DFT results

Task: estimate the HSE06 hybrid DFT result for CaO3 (Aea2) (under biaxial strain of +1.5% in the (001) plane).
Answer: calculated energy band gap 4.63 eV

Q: What does DFT (PBEsol) give for ordered Hg0.5Cd0.5S (Cm)?
A: The calculated energy band gap is 0.19 eV.

Task: estimate the HSE06 hybrid DFT result for CoPdGe4 (R-3m) (-3% (0001) biaxial strain, out-of-plane dimension fixed).
Answer: calculated energy band gap 0.00 eV

Task: estimate the AM05+SOC result for LaPt4Ag (P-6m2).
Answer: calculated energy band gap 0.00 eV

Task: estimate the HSE06 hybrid DFT result for Ga4SnSb2Se (I-42m).
Answer: calculated energy band gap 0.56 eV

Task: estimate the DFT (PBEsol) result for CaMg5As4 (P-3m1).
Answer: calculated energy band gap 0.94 eV

Task: estimate the DFT (PBEsol) result for ordered InAs0.25P0.25Sb0.5 (I-4) (+2% uniaxial deformation along [001]).
Answer: calculated energy band gap 0.00 eV

Q: What does AM05 give for ordered Zr0.5Ti0.5PdCuIn (P-4m2)?
A: The calculated energy band gap is 0.00 eV.

Q: What does HSE06 hybrid DFT give for Ru3Ir (Pmm2) (on the lattice of Ru3Ni)?
A: The calculated energy band gap is 0.00 eV.

Task: estimate the HSEsol result for Zn3Cd2In2S8 (F222) (-3.6% (001) biaxial strain, out-of-plane dimension fixed).
Answer: calculated energy band gap 2.49 eV

Task: estimate the r2SCANh result for Ag2CdSnSTe3 (Cm) (-2% uniaxial deformation along [010]).
Answer: calculated energy band gap 0.68 eV

Q: What does GW (G0W0 from HSE06) give for CaCu2GeS4 (I222)?
A: The calculated energy band gap is 2.59 eV.

Q: What does PBEsol+DMFT give for RhSn2 (I4/mcm) (+1% biaxial strain in the (001) plane)?
A: The calculated energy band gap is 0.00 eV.
Experiment gives unstrained RhSn2 (C16, I4/mcm) a band gap of 0 eV (a metal, no gap).

Q: What does DD-RSH-CAM give for RbKGaF5 (Pmmm)?
A: The calculated energy band gap is 12.86 eV.

Q: What does GW (G0W0 from HSE06) give for ordered In0.4Al0.6N (R3m) (at p = 20 GPa)?
A: The calculated energy band gap is 2.79 eV.

Q: What does DSH give for LaY3O6 (R3)?
A: The calculated energy band gap is 6.99 eV.